Compound, Space group, System, Method, Remark, Result
the gas-phase dissociation Mo(NtBu) → Mo + NtBu, -, -, CCSD(T)//ωB97X-D3(BJ), not checked against measurements; some of this molecule's thresholds have a large triples correction; a ground state's spin is unsure; spin-contaminated, ΔE_diss(0 K) 3.75 eV
interstitial H in amorphous In-Ga-Zn oxide (In:Ga:Zn = 2:1:2), -, "161-atom sample no. 2, Fermi level at the conduction band minimum, against ½H2", DD-PBE0, "a learned potential made the glass; the activation energy is too high, to judge by measurements", "formation plus migration energy for long-range diffusion, from the lowest-energy site, charge state +1 0.53 eV"
"amorphous mixed oxide of indium, gallium and zinc in the atomic proportions 5:1:3", -, "O atom (neighbours Zn at 2.07 Å (which has 4 O), In at 2.09 Å (6 O), In at 2.11 Å (6 O), In at 2.20 Å (5 O); 2.5 Å from the defect) at interstitial H (charge -1; as H on metal; nearest metals Zn at 1.7 Å, In at 2.0 Å, In at 3.0 Å, Zn at 3.1 Å and In at 3.5 Å)", DFT-r2SCAN, such values missed their lab check; a learned potential made the glass; usually not the lowest form at this charge, ¹⁷O quadrupole coupling constant (C_Q) 1.59 MHz; electric field gradient asymmetry parameter 0.85
"Si adatom on RuSi(111) (CsCl prototype, Si-terminated)", -, "bulk-terminated, minimum-surface-energy termination", DFT-r2SCAN, not checked against measurements; this ideal face wouldn't be stable in equilibrium, effective formation energy at 300 °C relative to the stoichiometric bulk crystal -0.13 eV
Pt_1 on Al(111), -, -, transition-state theory on PBEsol with r2SCAN+rVV10's prefactor, "the same calculation in r2SCAN+rVV10 missed its lab check on barriers; the prefactor is assumed, and may be tenfold off", exchange frequency per pathway with a surface atom at 25 °C 150000 s⁻¹; exchange frequency per pathway with a surface atom at 100 °C 4.2e+06 s⁻¹; exchange frequency per pathway with a surface atom at 250 °C 1.9e+08 s⁻¹; exchange frequency per pathway with a surface atom at 400 °C 1.6e+09 s⁻¹
amorphous InZnO_x (In/Zn = 1/3), -, "O atom (bonded to 4 Zn; 2.87 Å from the defect) at an O vacancy holding two H (charge 0; as two H on metals; the missing O was bonded to 1 In and 3 Zn; nearest metals Zn at 1.9 Å, Zn at 2.1 Å, Zn at 2.2 Å, In at 2.3 Å and Zn at 3.0 Å)", HSE06 on r2SCAN geometries, such values missed their lab check; a learned potential made the glass, ¹⁷O quadrupole coupling constant (C_Q) -2.36 MHz
CH₃NH₂(a) → CH₂NH₂(a) + H(a) on the Mo(321) facet, -, -, r2SCAN+rVV10//rev-vdW-DF2, the same calculation in rev-vdW-DF2 missed its lab check, E_a from the adsorbed reactant 0.63 eV; energy of the activated complex relative to the reactant in the gas phase -0.86 eV
alpha-quartz SiO2, P3221, "Ge on Si's site next to a vacancy of O, charge 0", DFT-r2SCAN, such values missed their lab check, "initial-state O 1s BE shift vs. pristine bulk (one atom at 2.1 Å from the defect center, lower-valued of 2 distinct environments there) -0.24 eV; initial-state O 1s core-level shift (CLS, binding-energy scale) from pristine bulk for one atom in the shell 2.1 Å from the defect center, higher in value of the shell's 2 site classes -0.17 eV; initial-state O 1s core-level shift ΔE_B with respect to the perfect crystal for the atom at 2.2 Å from the defect centre -0.36 eV; initial-state O 1s BE shift vs. pristine bulk (one atom at 2.8 Å from the defect center, lower-valued of 2 distinct environments there) 0.28 eV; initial-state O 1s core-level shift (CLS, binding-energy scale) from pristine bulk for one atom in the shell 2.8 Å from the defect center, higher in value of the shell's 2 site classes 0.35 eV; initial-state O 1s core-level shift ΔE_B with respect to the perfect crystal for the atom at 2.9 Å from the defect centre 0.39 eV"
GeSi₃, P4̄m2, "Wᵢ center, ordered alloy, chemical potentials referenced to the elemental phases", DFT-HSE06, a lower state may be missing; a hybrid suits this metal reservoir poorly; not checked against measurements, "defect formation energy at mid-gap 3.66 eV; equilibrium charge state for a mid-gap Fermi level 0.00 e; formation energy (charge +1, Fermi level at VBM) 3.32 eV; formation energy (charge 0, Fermi level at VBM) 3.66 eV"
Co, Fm-3m, "C migration by the interstitial mechanism, ferromagnetic, under 1 bar each of CH4 and H2, as if the solution stayed dilute and no compound formed", PBEsol + harmonic transition-state theory on rescaled RPBE geometries and vibrations, "the same calculation in RPBE missed its lab check on diffusivities; beyond the dilute limit, so only a formal value", "log10 P (permeability in atoms/m/s, T = 800 °C) 14.0"
Al at the coincidence interface of Ru(0001) with Al-terminated α-Al2O3(0001), -, "0.76 nm² of interface per solute atom, surface cell ratio 3:1, relative rotation 30°, residual Al₂O₃ strain -1.6% / -1.6%", RPBE, "the same calculation in r2SCAN missed its lab check; an idealized interface, with no sites tried inside the Al2O3; the cell's two interfaces act on each other across the thin layer", "Rice-Wang change in work of separation per solute atom, solute on the Ru fracture surface (negative if embrittling) -0.29 eV"
"amorphous mixed oxide of indium, gallium and zinc in the atomic proportions 1:1:4", -, "O atom (bonded to 1 Ga and 2 Zn; to 1 In, 1 Ga and 2 Zn without the defect; 2.67 Å from the defect) at an O vacancy holding one H (charge +1; as H on metal; the missing O was bonded to 1 In, 1 Ga and 1 Zn; nearest metals In at 1.8 Å, Zn at 2.5 Å, Ga at 2.6 Å, In at 3.2 Å and Zn at 3.4 Å)", DFT-r2SCAN, "not checked against measurements; a learned potential made the glass; without the cell's charged background, about 0.2 eV higher per unit of positive charge; with the core hole its sign may differ", initial-state O 1s core-level binding energy shift relative to the O average in the defect-free film -0.22 eV; initial-state chemical shift of the O 1s XPS binding energy from the same atom's defect-free value -0.20 eV